Calculated properties

Calculations on P on Li's site in ferroelectric LiNbO3 (R3c) with r2SCAN yield a minimum P–O interatomic distance in charge state +4 of 1.71 Å, an off-center displacement of P (charge state +4) of 0.24 Å, a minimum P–O interatomic distance in charge state +2 of 1.66 Å, an off-center displacement of P (charge state +2) of 0.47 Å, a minimum P–O interatomic distance in charge state 0 of 1.66 Å and an off-center displacement of P (charge state 0) of 1.02 Å.
With r2SCAN, we obtain for P on O's site in cubic Y2O3 (Ia-3) a minimum P–O interatomic distance in charge state +5 of 1.60 Å, an off-center displacement of P (charge state +5) of 2.36 Å, a minimum P–O interatomic distance in charge state +1 of 1.77 Å, an off-center displacement of P (charge state +1) of 1.45 Å, a minimum P–Y interatomic distance in charge state -1 of 2.50 Å and an off-center displacement of P (charge state -1) of 0.58 Å.
Calculations on an interstitial P atom (P_{i}) in rutile GeO2 (P42/mnm, No. 136) with r2SCAN yield a minimum P–O interatomic distance in charge state +5 of 1.52 Å and a minimum P–O interatomic distance in charge state +3 of 1.58 Å.
With DD-RSH-CAM, we obtain for P on O's site in α-TeO2 (P41212) (remark: this charge state isn't settled) a minimum P–O interatomic distance in charge state +5 of 1.48 Å, an off-center displacement of P (charge state +5) of 1.70 Å, a minimum P–O interatomic distance in charge state +2 of 1.49 Å, an off-center displacement of P (charge state +2) of 1.19 Å, a minimum P–Te interatomic distance in charge state -1 of 2.39 Å and an off-center displacement of P (charge state -1) of 0.61 Å.
Calculations on P on the O site (PO) in cubic perovskite SrTiO3 with DD-RSH-CAM yield a minimum P–O interatomic distance in charge state +5 of 1.55 Å, an off-center displacement of P (charge state +5) of 0.89 Å, a minimum P–O interatomic distance in charge state +3 of 1.63 Å, an off-center displacement of P (charge state +3) of 0.76 Å, a minimum P–Ti interatomic distance in charge state -1 of 2.21 Å and an off-center displacement of P (charge state -1) of 0.16 Å.
Calculations on P on the O site (PO) in cubic Sc2O3 with r2SCAN yield a minimum P–O interatomic distance in charge state +5 of 1.59 Å, an off-center displacement of P (charge state +5) of 2.16 Å, a minimum P–O interatomic distance in charge state +3 of 1.66 Å, an off-center displacement of P (charge state +3) of 1.80 Å, a minimum P–O interatomic distance in charge state +1 of 1.75 Å and an off-center displacement of P (charge state +1) of 0.89 Å.
Calculations on P on O's site in alpha-quartz SiO2 (P3221) with HSE06 (remark: this charge state isn't settled) yield a minimum P–O interatomic distance in charge state +1 of 1.84 Å, an off-center displacement of P (charge state +1) of 1.11 Å, a minimum P–Si interatomic distance in charge state 0 of 2.15 Å, an off-center displacement of P (charge state 0) of 0.75 Å, a minimum P–Si interatomic distance in charge state -1 of 2.08 Å and an off-center displacement of P (charge state -1) of 0.78 Å.
With HSE06, we obtain for P on the O site (PO) in alpha-Ga2O3 (R-3c, No. 167) a minimum P–O interatomic distance in charge state +7 of 1.52 Å, an off-center displacement of P (charge state +7) of 2.23 Å, a minimum P–O interatomic distance in charge state +5 of 1.53 Å, an off-center displacement of P (charge state +5) of 1.37 Å, a minimum P–O interatomic distance in charge state +4 of 1.60 Å and an off-center displacement of P (charge state +4) of 1.37 Å.
Calculations on an interstitial P atom (P_{i}) in anatase TiO2 with DD-RSH-CAM (remark: this charge state isn't settled) yield a minimum P–O interatomic distance in charge state +5 of 1.56 Å and a minimum P–O interatomic distance in charge state +4 of 1.56 Å.
Calculations on P on the Zr site (PZr) in monoclinic ZrO2 with HSE06 yield a minimum P–O interatomic distance in charge state +1 of 1.53 Å, an off-center displacement of P (charge state +1) of 0.68 Å, a minimum P–O interatomic distance in charge state -1 of 1.63 Å and an off-center displacement of P (charge state -1) of 0.61 Å.
Calculations on P on the O site (PO) in HfZrO4 (P-1, No. 2) (ordered alloy, host site 2i (neighbors: 1 × Hf, 2 × Zr, 1 × O, ⟨d⟩ = 2.20 Å)) with r2SCAN yield a minimum P–O interatomic distance in charge state +5 of 1.57 Å, an off-center displacement of P (charge state +5) of 1.37 Å, a minimum P–O interatomic distance in charge state +3 of 1.66 Å, an off-center displacement of P (charge state +3) of 1.34 Å, a minimum P–O interatomic distance in charge state +1 of 1.77 Å and an off-center displacement of P (charge state +1) of 1.33 Å.
Calculations on an interstitial P atom (P_{i}) in rutile SnO2 with HSE06 yield a minimum P–O interatomic distance in charge state +5 of 1.52 Å and a minimum P–O interatomic distance in charge state +3 of 1.58 Å.